Computed values

With SevenNet-0 (machine-learned potential), we obtain for DyMn2GeSi (space group I4mm) (on the lattice of LaMn2GeSi) (remark: without LO-TO splitting) a highest zone-center phonon of 308 cm⁻¹. Calculations on TiSn2O6 (space group P-31m) (same cell size and shape as ZrSn2O6) with SevenNet-l3i5 (machine-learned potential) (remark: without LO-TO splitting) yield a highest zone-center phonon of 584 cm⁻¹. Calculations on CoBr3 (space group C2/m) with rVV10 (remark: without LO-TO splitting) yield a highest zone-center phonon of 276 cm⁻¹. Calculations on CdAlPSe (space group R3m) with PET-OMAD-S (machine-learned potential) (remark: without LO-TO splitting) yield a highest zone-center phonon of 404 cm⁻¹. With PET-MAD-S 1.6 (machine-learned potential), we obtain for TiNb2Si6 (space group C222) (remark: without LO-TO splitting) a highest zone-center phonon of 383 cm⁻¹. Calculations on CsRbCdBe2O4 (space group Cm) with MACE-MPA-0+D3(BJ) (machine-learned potential) (remark: without LO-TO splitting) yield a highest zone-center phonon of 817 cm⁻¹. With r2SCAN meta-GGA, we obtain for SrZn5 (space group P6/mmm) (remark: without LO-TO splitting) a highest zone-center phonon of 214 cm⁻¹. Calculations on SrCuFeB2 (space group I-4m2) with GGA-PBEsol (remark: without LO-TO splitting) yield a highest zone-center phonon of 625 cm⁻¹. Calculations on Ca2TiGeO6 (space group Fm-3m) with GGA-PBEsol (remark: without LO-TO splitting) yield a highest zone-center phonon of 878 cm⁻¹. Calculations on SrNi2Si2N (space group I4/mmm) (under uniaxial strain of +3% in the [100] direction) with HSE06 hybrid DFT (remark: without LO-TO splitting) yield a highest zone-center phonon of 954 cm⁻¹. Calculations on Pb4GeSn3 (space group P-43m) with HSE06 hybrid DFT (remark: without LO-TO splitting) yield a highest zone-center phonon of 174 cm⁻¹. Calculations on LuFClI (space group R3m) (on the lattice of LaFClI) with HSE06+D3(BJ) (remark: without LO-TO splitting) yield a highest zone-center phonon of 264 cm⁻¹.